DFT results

- (11-20)-oriented Cd5S3Te2 surface in #160, 8.6 Å thick film: GGA-PBEsol E_vac − E_VBM 5.6 eV
- (100)-oriented Be2SrPAs surface in #107, 7.4 Å thick film: r2SCAN meta-GGA (remark: doubtful: the cells may differ in a second way, such as a distortion that only some of them made, so their differences needn't come from the stated change) E_vac − E_VBM 4.5 eV
- (010)-oriented SnCsF2Br surface in #8, 7.1 Å thick film: BEEF-vdW E_vac − E_VBM 6.0 eV
- (11-20)-oriented Pd2TeSe6 surface in #162, 10.1 Å thick film: r2SCAN meta-GGA E_vac − E_VBM 5.2 eV
- Mg2Cd3Se2Te3 in Imm2, (100) surface, 4.5 Å film: DFT-LDA E_vac − E_VBM 5.7 eV
- (100)-oriented BiCaLi surface in #62, 15.4 Å thick film: HSE12s E_vac − E_VBM 3.7 eV
- Pt3TeSe5 in #146, 2D slab, layer number N = 1: mBEEF (remark: doubtful) E_vac − E_VBM 6.0 eV
- zirconium(IV) sulfide, Se-on-S substitution in a sheet, Se doping level: 3.12%: DFT-LDA E_vac − E_VBM 6.5 eV
- (11-20)-oriented Zn3CdS2Te2 surface in #156, 8.3 Å thick film: HSE06 hybrid DFT E_vac − E_VBM 6.0 eV
- SnMgGe2O6 in #146, 2D slab, 3 monolayers: GGA-PBEsol (remark: doubtful) E_vac − E_VBM 5.8 eV
- rutile MgF2 in P42/mnm, (110) surface, 13.1 Å film: DFT-LDA E_vac − E_VBM 9.0 eV
- (100)-oriented ZnHg2Cd2Te5 surface in #119, 6.8 Å thick film: GGA-PBEsol E_vac − E_VBM 4.9 eV
- (100)-oriented CoSrNa2O4 surface in #82, 5.7 Å thick film: HISS E_vac − E_VBM 6.7 eV
- Te2As2S in P-1, sheet, 2 layers: rVV10 E_vac − E_VBM 5.5 eV
- (010)-oriented sigma-nickel diphosphate surface, 4.9 Å thick film: HISS (remark: not the ground state) E_vac − E_VBM 9.0 eV
- (100)-oriented TiBa2Se4 surface in #139, 4.9 Å thick film: optB88-vdW E_vac − E_VBM 4.7 eV